Simulation summary

crystal; symmetry; case; functional; remark; result
Ca₂LaCd₃; Cmmm, #65; (010) surface; r2SCAN; on (010), N next to Ca, H to Ca and Cd; "kinetic barrier to dissociation of surface-bound NH₃ with the r2SCAN meta-GGA 1.08 eV; DFT-r2SCAN reaction barrier for NH₃ dissociation starting from the free molecule and clean surface 0.32 eV; adsorption energy ΔE_ads of NH₃ dissociated into neighboring fragments, calculated with r2SCAN -1.00 eV; transition-state (TS) energy for NH₃ splitting at the r2SCAN level 0.317 eV"
ThAsS; P4/nmm; (001) surface; r2SCAN; on (001), N next to Th, H to S; "kinetic barrier to dissociation of surface-bound NH₃ with the r2SCAN meta-GGA 1.84 eV; DFT-r2SCAN reaction barrier for NH₃ dissociation starting from the free molecule and clean surface 0.97 eV; adsorption energy ΔE_ads of NH₃ dissociated into neighboring fragments, calculated with r2SCAN 0.93 eV; transition-state (TS) energy for NH₃ splitting at the r2SCAN level 0.975 eV"
Zr₂CdIn; Cmmm, #65; (201) surface; r2SCAN; on (201), next to Zr; "kinetic barrier to dissociation of surface-bound NH₃ with the r2SCAN meta-GGA 1.13 eV; transition-state (TS) energy for NH₃ splitting at the r2SCAN level -0.013 eV; adsorption energy ΔE_ads of NH₃ dissociated into neighboring fragments, calculated with r2SCAN -1.48 eV"
BaAuZn₂Ge; I4mm, #107; (103) surface; r2SCAN; on the second side of (103), N next to Ba, H to Ba and Ge; "kinetic barrier to dissociation of surface-bound NH₃ with the r2SCAN meta-GGA 1.20 eV; DFT-r2SCAN reaction barrier for NH₃ dissociation starting from the free molecule and clean surface 0.58 eV; transition-state (TS) energy for NH₃ splitting at the r2SCAN level 0.577 eV"
Ni₂HfGa; Fm-3m, #225; (110) surface; r2SCAN; on (110), N next to Hf, H to Hf and Ni; "kinetic barrier to dissociation of surface-bound NH₃ with the r2SCAN meta-GGA 0.80 eV; adsorption energy ΔE_ads of NH₃ dissociated into neighboring fragments, calculated with r2SCAN -2.22 eV; transition-state (TS) energy for NH₃ splitting at the r2SCAN level -0.568 eV"
Ca₂LaAg₃; Cmmm, #65; (010) surface; r2SCAN; on (010), N next to Ca, H to Ag and Ca; "kinetic barrier to dissociation of surface-bound NH₃ with the r2SCAN meta-GGA 0.99 eV; DFT-r2SCAN reaction barrier for NH₃ dissociation starting from the free molecule and clean surface 0.22 eV; transition-state (TS) energy for NH₃ splitting at the r2SCAN level 0.221 eV"
ZnCr₂O₄; Fd-3m, #227; (111) surface; r2SCAN; on (111), N next to Cr, H to O; kinetic barrier to dissociation of surface-bound NH₃ with the r2SCAN meta-GGA 0.13 eV
Eu₃CdO; Pm-3m, #221; (100) surface; r2SCAN; on the Eu2O side of (100), N next to Eu, H to Eu and O; "kinetic barrier to dissociation of surface-bound NH₃ with the r2SCAN meta-GGA 0.71 eV; DFT-r2SCAN reaction barrier for NH₃ dissociation starting from the free molecule and clean surface 0.15 eV; transition-state (TS) energy for NH₃ splitting at the r2SCAN level 0.15 eV"